First-principles data

gaseous ZnCpCl (name: chloro(cyclopentadienyl)zinc) was studied in ωB97M-V//ωB97X-D3(BJ), where its Zn 4s contribution to the orbital occupied by the extra electron in the rearranged anion equals 63 %, its Cl 3p contribution to the orbital occupied by the extra electron in the rearranged anion equals 11 %, its C 2p contribution to the orbital occupied by the extra electron in the rearranged anion equals 10 %, its excess-electron orbital weight outside the occupied shells of the isolated atoms (rearranged anion) equals 14 % and its excess-electron orbital RMS radius, rearranged anion equals 2.0 angstrom.
Within ωB97M-V//ωB97X-D3(BJ), gaseous Zn(Me-amd) (name: (N,N'-dimethylacetamidinato)zinc) is found to have a Zn 4s contribution to the orbital occupied by the extra electron in the rearranged anion of 68 %, a N 2p contribution to the orbital occupied by the extra electron in the rearranged anion of 15 %, a N 2s contribution to the orbital occupied by the extra electron in the rearranged anion of 6 %, an excess-electron orbital weight outside the occupied shells of the isolated atoms (rearranged anion) of 8 % and an excess-electron orbital RMS radius, rearranged anion of 2.0 angstrom.